DFT results

Q: What does scalar-relativistic r²SCAN give for a pair of neutral Ti and Zn atoms in vacuum (lowest unrestricted SCF solution located)?
A: The N↑ − N↓ at 1.1 Å separation is 4, the N↑ − N↓ at 1.2 Å separation is 4, the N↑ − N↓ at 1.3 Å separation is 4, the N↑ − N↓ at 1.4 Å separation is 4, the N↑ − N↓ at 1.5 Å separation is 4 and the N↑ − N↓ at 1.6 Å separation is 4.

Task: estimate the scalar-relativistic MP2 result for a pair of neutral Pt and Pb atoms in vacuum (lowest unrestricted SCF solution located) (remark: unlike r2SCAN's).
Answer: N↑ − N↓ at 1.5 Å separation 0.00

Q: What does scalar-relativistic Hartree-Fock give for an isolated pair of neutral Ni and Br atoms (lowest electronic state found, spin-unrestricted) (remark: unlike r2SCAN's)?
A: The N↑ − N↓ at 0.4 Å separation is 5, the N↑ − N↓ at 1.8 Å separation is 3 and the N↑ − N↓ at 2 Å separation is 3.

Q: What does scalar-relativistic CCSD(T) give for a pair of neutral Se and Zr atoms in vacuum (lowest unrestricted SCF solution located) (remark: unlike r2SCAN's)?
A: The N↑ − N↓ at 1.4 Å separation is 2, the N↑ − N↓ at 1.5 Å separation is 0.00, the N↑ − N↓ at 1.6 Å separation is 0.00, the N↑ − N↓ at 1.8 Å separation is 0.00, the N↑ − N↓ at 2 Å separation is 0.00 and the N↑ − N↓ at 2.2 Å separation is 0.00.

Q: What does scalar-relativistic MP2 give for an isolated pair of neutral As and Pd atoms (lowest electronic state found, spin-unrestricted) (remark: unlike r2SCAN's)?
A: The N↑ − N↓ at 1.4 Å separation is 1, the N↑ − N↓ at 1.5 Å separation is 1, the N↑ − N↓ at 2 Å separation is 1 and the N↑ − N↓ at 2.2 Å separation is 1.

Task: estimate the scalar-relativistic MP2 result for a pair of neutral Be and Mn atoms in vacuum (lowest unrestricted SCF solution located) (remark: unlike r2SCAN's).
Answer: N↑ − N↓ at 2 Å separation 7

Q: What does scalar-relativistic r²SCAN give for a pair of neutral Y and Rh atoms in vacuum (lowest unrestricted SCF solution located)?
A: The N↑ − N↓ at 1.8 Å separation is 0.00 and the N↑ − N↓ at 2 Å separation is 0.00.

Task: estimate the scalar-relativistic MP2 result for a pair of neutral Cu and W atoms in vacuum (lowest unrestricted SCF solution located) (remark: unlike r2SCAN's).
Answer: N↑ − N↓ at 0.9 Å separation 5

Task: estimate the scalar-relativistic r²SCAN result for a pair of neutral Ag and Lu atoms in vacuum (lowest unrestricted SCF solution located).
Answer: N↑ − N↓ at 1.6 Å separation 2, N↑ − N↓ at 1.8 Å separation 0.00, N↑ − N↓ at 2 Å separation 0.00, N↑ − N↓ at 2.2 Å separation 0.00 and N↑ − N↓ at 2.4 Å separation 0.00

Task: estimate the scalar-relativistic MP2 result for a pair of neutral Cr and Ga atoms in vacuum (lowest unrestricted SCF solution located) (remark: unlike r2SCAN's).
Answer: N↑ − N↓ at 1.3 Å separation 1, N↑ − N↓ at 1.4 Å separation 1 and N↑ − N↓ at 2.2 Å separation 7

Task: estimate the scalar-relativistic Hartree-Fock result for a pair of neutral Hg and Bi atoms in vacuum (lowest unrestricted SCF solution located) (remark: unlike r2SCAN's).
Answer: N↑ − N↓ at 2.2 Å separation 3

Task: estimate the scalar-relativistic r²SCAN result for a pair of neutral V and In atoms in vacuum (lowest unrestricted SCF solution located).
Answer: N↑ − N↓ at 1.2 Å separation 6, N↑ − N↓ at 1.8 Å separation 6, N↑ − N↓ at 2 Å separation 6, N↑ − N↓ at 2.2 Å separation 6 and N↑ − N↓ at 2.4 Å separation 6

Task: estimate the scalar-relativistic r²SCAN result for a pair of neutral Cl and Ga atoms in vacuum (lowest unrestricted SCF solution located).
Answer: N↑ − N↓ at 1.8 Å separation 0.00 and N↑ − N↓ at 2 Å separation 0.00

Q: What does scalar-relativistic CCSD(T) give for a pair of neutral Fe and As atoms in vacuum (lowest unrestricted SCF solution located) (remark: unlike r2SCAN's)?
A: The N↑ − N↓ at 1.8 Å separation is 1.

Q: What does scalar-relativistic MP2 give for an isolated pair of neutral Co and Bi atoms (lowest electronic state found, spin-unrestricted) (remark: unlike r2SCAN's)?
A: The N↑ − N↓ at 1 Å separation is 0.00, the N↑ − N↓ at 1.4 Å separation is 0.00 and the N↑ − N↓ at 1.5 Å separation is 0.00.

Q: What does scalar-relativistic r²SCAN give for a pair of neutral Sn and Sb atoms in vacuum (lowest unrestricted SCF solution located)?
A: The N↑ − N↓ at 1.4 Å separation is 1, the N↑ − N↓ at 1.5 Å separation is 1, the N↑ − N↓ at 1.6 Å separation is 1, the N↑ − N↓ at 1.8 Å separation is 1, the N↑ − N↓ at 2 Å separation is 1 and the N↑ − N↓ at 2.2 Å separation is 1.

Task: estimate the scalar-relativistic r²SCAN result for a pair of neutral Na and Br atoms in vacuum (lowest unrestricted SCF solution located).
Answer: N↑ − N↓ at 1.8 Å separation 0.00 and N↑ − N↓ at 2 Å separation 0.00

Task: estimate the scalar-relativistic r²SCAN result for a pair of neutral O and Cl atoms in vacuum (lowest unrestricted SCF solution located).
Answer: N↑ − N↓ at 0.8 Å separation 1, N↑ − N↓ at 0.9 Å separation 1, N↑ − N↓ at 1 Å separation 1, N↑ − N↓ at 1.1 Å separation 1, N↑ − N↓ at 1.2 Å separation 1 and N↑ − N↓ at 1.3 Å separation 1

Q: What does scalar-relativistic MP2 give for a pair of neutral Tc and Tl atoms in vacuum (lowest unrestricted SCF solution located) (remark: unlike r2SCAN's)?
A: The N↑ − N↓ at 1.1 Å separation is 0.00, the N↑ − N↓ at 1.5 Å separation is 0.00 and the N↑ − N↓ at 1.8 Å separation is 2.

Task: estimate the scalar-relativistic Hartree-Fock result for an isolated pair of neutral P and Cu atoms (lowest electronic state found, spin-unrestricted) (remark: unlike r2SCAN's).
Answer: N↑ − N↓ at 0.3 Å separation 2 and N↑ − N↓ at 0.7 Å separation 2

Task: estimate the scalar-relativistic CCSD(T) result for a pair of neutral Pt and Hg atoms in vacuum (lowest unrestricted SCF solution located) (remark: unlike r2SCAN's).
Answer: N↑ − N↓ at 0.45 Å separation 2

Q: What does scalar-relativistic r²SCAN give for a pair of neutral Ga and Pb atoms in vacuum (lowest unrestricted SCF solution located)?
A: The N↑ − N↓ at 0.35 Å separation is 3, the N↑ − N↓ at 0.45 Å separation is 1, the N↑ − N↓ at 0.5 Å separation is 1, the N↑ − N↓ at 0.6 Å separation is 1, the N↑ − N↓ at 0.7 Å separation is 1 and the N↑ − N↓ at 0.8 Å separation is 1.

Q: What does scalar-relativistic Hartree-Fock give for a pair of neutral Kr and Zr atoms in vacuum (lowest unrestricted SCF solution located) (remark: unlike r2SCAN's)?
A: The N↑ − N↓ at 1.2 Å separation is 6, the N↑ − N↓ at 1.3 Å separation is 2, the N↑ − N↓ at 1.4 Å separation is 2, the N↑ − N↓ at 1.5 Å separation is 2 and the N↑ − N↓ at 1.6 Å separation is 2.

Q: What does scalar-relativistic r²SCAN give for a pair of neutral K and Y atoms in vacuum (lowest unrestricted SCF solution located)?
A: The N↑ − N↓ at 1.4 Å separation is 2, the N↑ − N↓ at 1.5 Å separation is 2, the N↑ − N↓ at 1.6 Å separation is 2, the N↑ − N↓ at 1.8 Å separation is 2, the N↑ − N↓ at 2 Å separation is 2 and the N↑ − N↓ at 2.2 Å separation is 2.